Formula	Symmetry	System	Method	Remark	Result
RuPdSi$_4$	R$\bar{3}$m	-	DFT-HSE06	doubtful: it includes the strain energy of another functional's geometry	formation energy -0.33 eV per atom
Y$_3$Au$_2$Al$_3$	P31m	Ni incorporated on the Au sublattice (Ni$_{Au}$), 1 of 6 replaced	HSE12s	-	DOS within ~0.4 eV of E$_F$ 0.512 states/eV per atom
HfNb$_4$WC$_4$	P$\bar{1}$	neutral C vacancy (V$_{C}$) (next to 2 Hf, 3 Nb and 1 W), 30-atom simulation cell	DFT-PBEsol	-	DOS within ~0.4 eV of E$_F$ 0.438 states/eV per atom
niobium(IV) selenide (NbSe$_2$)	P6$_3$/mmc	-	rev-vdW-DF2	-	DOS within ~0.4 eV of E$_F$ 0.626 states/eV per atom
Na$_3$AgAu$_2$C$_6$	C2/m	-	DFT-HSE06	-	G$_{VRH}$ 21.75 GPa; E$_{VRH}$ 55.88 GPa; mixing enthalpy with respect to P4/mmm NaAgC$_2$ and P4/mmm NaAuC$_2$ -2.090 meV per atom; isotropic Poisson ratio (VRH) 0.285; polycrystalline longitudinal elastic wave velocity v$_l$ 3.909 km s⁻¹; transverse elastic wave velocity in the polycrystal 2.145 km s⁻¹
Hf$_3$MnIr$_2$	P4/mmm	(110) face, slab thickness = 4.6 Å	DFT-PBEsol	-	total magnetic moment per atom 0.29 μB per atom
CaY$_2$AlO	P4/mmm	-	DFT-HSE06	-	mean atomic volume 21.3 Å^3/atom
Cu$_2$HgSiS$_4$	Pmn2$_1$	Sn incorporated on the S sublattice (Sn$_{S}$) (site 1 of 3), 1 of 16 replaced	r²SCAN+rVV10+SOC	doubtful: it includes the strain energy of another functional's geometry	ΔE$_{sub}$ 2.61 eV
Sc$_3$Zn$_2$Ga	P4/mmm	-	DFT-PBEsol	-	bulk modulus 85 GPa
BaZn$_2$AlGe	I4mm	(100) face, slab thickness = 6.7 Å	DFT-HSE06	-	DOS within ~0.2 eV of E$_F$ 0.319 states/eV per atom
Sc$_5$Fe	P$\bar{1}$	-	DFT-r2SCAN	-	DOS within ~0.4 eV of E$_F$ 1.040 states/eV per atom; G$_{VRH}$ 36.28 GPa; E$_{VRH}$ 91.57 GPa; isotropic Poisson ratio (VRH) 0.262; polycrystalline longitudinal elastic wave velocity v$_l$ 5.597 km s⁻¹; transverse elastic wave velocity in the polycrystal 3.178 km s⁻¹
chalcopyrite copper indium ditelluride	-	Tl incorporated on the In sublattice (Tl$_{In}$), 1 of 10 replaced	DFT-PBEsol	-	ΔE$_{sub}$ 0.59 eV